Calculated properties

1. tetragonal Fe5Ge2B (No. 140): DFT (r2SCAN) shear modulus 66 GPa, Young's modulus (Y) 170 GPa
2. tetragonal molybdenum boride Mo3B2 (No. 127): DFT (r2SCAN) current spin polarization (I_maj − I_min)/(I_maj + I_min) 0.00 %, minimum plasma frequency over all directions 5.13 eV, largest principal plasma frequency 5.96 eV, ρ0λ 9.1 10⁻¹⁶ Ω m², (ρλ)_min (best transport axis) 8.6 10⁻¹⁶ Ω m², highest ρλ among the transport axes 10.2 10⁻¹⁶ Ω m²
3. NbMoS4 (P-6m2): optB86b-vdW cell volume per atom 18.3 A^3/atom
4. tetragonal Ti2NbBi intermetallic (No. 131): DFT-PBEsol cell volume per atom 18.3 A^3/atom
5. Sr4Mn3O10 (Cmce), temperature: 300, mass of: Sr, mass: 137.3: Boltzmann equation in r²SCAN+U, with Sr's mass set to 137.3 (remark: without scattering by spins) r2SCAN+U Boltzmann-transport lattice thermal conductivity κ_lat at 300 K, averaged over x, y and z, with the mass of one element artificially changed 1.79 W m⁻¹ K⁻¹, maximum directional κ_lat at T = 300 K from the phonon BTE with r²SCAN+U force constants and an artificial mass for one element 2.36 W m⁻¹ K⁻¹, lowest directional κL at 300 K (r2SCAN+U, phonon BTE, one element's mass altered) 1.13 W m⁻¹ K⁻¹, r²SCAN+U Boltzmann-transport phonon thermal conductivity anisotropy factor (maximum/minimum) at 300 K with one element's atomic mass altered 2.09, average isotopically pure lattice thermal conductivity at 300 K (BTE, r2SCAN+U, atomic mass of one element modified) 1.79 W m⁻¹ K⁻¹, lattice thermal conductivity along the a axis at 300 K from the Boltzmann transport equation using r²SCAN+U, with the mass of one element altered 2.36 W m⁻¹ K⁻¹
6. orthorhombic Cu2GeTe3 (No. 44): r²SCAN+rVV10 net magnetization 0.00 μB/atom
7. rhombohedral HgGaSbTe (No. 160): r²SCAN+rVV10 (remark: without scattering by electrons) r2SCAN phonon thermal conductivity in the a direction at 300 K from Boltzmann transport theory 2.21 W m⁻¹ K⁻¹, lattice thermal cond. κ_latt ∥ b (T = 300 K, r2SCAN, Boltzmann eq.) 2.21 W m⁻¹ K⁻¹, lattice thermal conductivity along the c axis at 300 K (BTE, r2SCAN) 1.23 W m⁻¹ K⁻¹, mean κ_lat at 300 K with no phonon–isotope scattering (r2SCAN phonon BTE) 1.90 W m⁻¹ K⁻¹, lattice contribution to the thermal conductivity at 300 K, maximized over direction (Boltzmann equation, r2SCAN functional) 2.21 W m⁻¹ K⁻¹
8. hexagonal BaZrSi3O9 (No. 188): DFT (r2SCAN) hydrostatic piezoelectric coefficient dh 0.0 pC/N, largest shear piezoelectric strain constant 3.3 pC/N, largest squared coupling factor of the thickness-shear mode 0.7 %
9. tetragonal Cu2CdSiSe4 (No. 121): ensemble Monte Carlo (on r²SCAN's valleys corrected by HSE06) electron v_avg from x = 0 to 50 nm under an applied field of 100 kV/cm 3.58 10⁷ cm/s, electron vd (100 kV/cm) 0.78 10⁷ cm/s
10. monoclinic Cu2MgSiSe2S2 (No. 5), (100) face: DFT (r2SCAN) (remark: may be polar) surface energy 1.04 J/m2
11. tetragonal zinc beryllium telluride ZnBeTe2 (No. 115): hybrid DFT (HSE06) calculated E_gap 2.53 eV
12. trigonal CaCdSeS (No. 156): DFT (r2SCAN) ρ 3.85 g cm⁻³, energy above the lowest-energy combination of other phases 153 meV/atom, cohesive energy (E_coh) 3.62 eV per atom